Calculated properties

With PBE, we obtain for tetragonal Mo2 O12 Te1 W1 (space group P4) ((100) in-plane biaxial strain of -2.25%, no out-of-plane cell relaxation) a computed smallest direct gap of 0.926 eV.
With r2SCAN0, we obtain for Mg2Zn2TeSe3 (space group Fmm2) a computed smallest direct gap of 3.499 eV.
With r²SCAN, we obtain for TiO2(B) (space group C2/m) a computed smallest direct gap of 3.276 eV. When TiO2 (anatase, I41/amd) is measured, the smallest direct gap is 3.5 eV.
With HSE06@PBE, we obtain for rhombohedral S1 Te1 W1 (space group R3m) (biaxial ε∥ = +0.5%, (0001) plane) a computed smallest direct gap of 2.000 eV.